Within MACE-MPA-0 (machine-learned potential), Ca₂TiSnO₆ (Pmm2, #25) is found to have a volume per atom of 13.1 Å3/atom.

Within GGA-PBE, Zr2CN (P4/mmm) (+1.5% biaxial strain in the (100) plane) is found to have a density of states within about 0.2 eV of the Fermi energy of 0.261 states/eV per atom, a mean Fermi speed of 7.905 10⁵ m/s, a total energy per atom referenced to zero strain of 8.913 meV/atom and a mean biaxial stress (tension positive) of 7.345 GPa.

Within rev-vdW-DF2, ordered W₀.₅Mo₀.₅Se₀.₅Te₁.₅ (P3m1, #156) (-0.75% biaxial strain parallel to (0001)) is found to have a calculated lowest direct bandgap of 0.775 eV.

Within GGA-PBE, BaPbZr₂O₆ (Amm2, #38) is found to have a calculated lowest direct bandgap of 3.815 eV.

Li₂HSCl (Imma, #74) was studied in GGA-PBEsol, where its direction-averaged optical dielectric constant equals 2.740 and its zero-frequency electronic refractive index (directional average) equals 1.655.

Mg4As2S (P-6m2) was studied in revPBE+D3(BJ), where its calculated lowest direct bandgap equals 0.790 eV.

Within GGA-PBE, Y2Zr3Al3 (Amm2) is found to have a longest center-to-vertex distance in the Al coordination polyhedron of 3.373 Å.

Within MACE-MPA-0 (machine-learned potential), CoNiRh₄S₈ (F-43m, #216) (remark: without LO-TO splitting) is found to have an ω_max(Γ) of 315 1/cm.

Within HSE06 hybrid DFT, marcasite FeS2 (Pnnm) (+1% biaxial strain in the (001) plane) is found to have a calculated lowest direct bandgap of 2.720 eV.

Within PET-OMat-S (machine-learned potential), SrAs₂O₆ (P-31m, #162) is found to have a Voigt–Reuss–Hill shear modulus of 55.88 GPa, a Hill Young's modulus E_H of 143.3 GPa, a C11 of 258.4 GPa, a C12 of 99.95 GPa, a C13 of 48.74 GPa and a C33 of 140.0 GPa.

SnSi₅ (P2₁/m, #11) (+1% biaxial strain parallel to (001)) was studied in r2SCAN+rVV10, where its effective mass of electrons equals 0.30 m₀.

Within GGA-PBE, Cd₃AlGaSnO₈ (Cm, #8) (+1% biaxial strain parallel to (010)) is found to have a longest center-to-vertex distance in the Al coordination polyhedron of 1.944 Å and an ε_⊥ (normal to the (010) plane) of -1.042 %.

PdAu3 (P-6m2) was studied in r2SCAN+rVV10, where its bulk modulus B equals 170 GPa.

CoCu₃ (Cmmm, #65) was studied in GGA-PBEsol, where its lattice parameter a equals 2.646 Å, its unit cell dimension b equals 4.071 Å, its c equals 8.283 Å, its ρ equals 9.290 g/cm^3 and its average nearest-neighbour interatomic distance equals 2.428 Å.

MnFeNiO₄ (Imma, #74) (at a pressure of 2.5 GPa) was studied in GGA-PBEsol (remark: doubtful: the average over energy may be far from the value at the Fermi level itself, and can even change the other way), where its spin polarization around the Fermi energy equals 66.22 %.

HfSSe (P-3m1, #164) (P-3m1 site ordering, fraction of unlike pairs = 12%) was studied in DFT-LDA (remark: doubtful: it includes the strain energy of another functional's geometry), where its energy relative to the P3m1 ordering with 25% unlike pairs equals -0.181 meV/atom.

AlN (F-43m) (-0.75% uniaxial strain along [111]) was studied in PBE+D4, where its total energy per atom referenced to zero strain equals 0.811 meV/atom and its tension-positive uniaxial stress equals -3.205 GPa.

PbZnSeTe (Pmm2, #25) was studied in BLYP+D3, where its lowest zone-center optical phonon frequency (negative if imaginary) equals -75.00 1/cm.

Within GFN1-xTB (tight binding), ordered Ga₀.₅Al₀.₅P (P3m1, #156) (+2% axial strain in the [1-100] direction) is found to have a volume per atom of 22.2 Å3/atom.

Within PBE+D3(BJ), SbAlPAs (P3m1, #156) (remark: doubtful: it includes the strain energy of another functional's geometry) is found to have an E_form of -0.03 eV/atom.

Within PET-OMat-S (machine-learned potential), La₂CoTiO₆ (P4/mmm, #123) is found to have a volume per atom of 12.1 Å3/atom.

ordered Si₀.₅Sn₀.₅ (P6₃mc, #186) was studied in PBE0, where its calculated lowest direct bandgap equals 1.486 eV.

Within GGA-PBEsol, a 2D form of SnZrTe₄ (in-plane ε_xx = ε_yy = +3%) is found to have a calculated band gap of 0.00 eV.

Within SevenNet-0 (machine-learned potential), FeNi₂O₄ (Fd-3m, #227) (-2.25% biaxial strain parallel to (001)) is found to have a volume per atom of 10.3 Å3/atom.